Task: estimate the r²SCAN+rVV10 result for the reaction O(g) → O(surface) on Ge(111):H (1 ML H on the top Ge atoms) after adsorption of 21.7 O per nm² (1.25 nm² cell) (remark: this method missed its lab check on metals; a rebuilt layer, which a real surface needn't reach).
Answer: average reaction energy from zero to this coverage -5.48 eV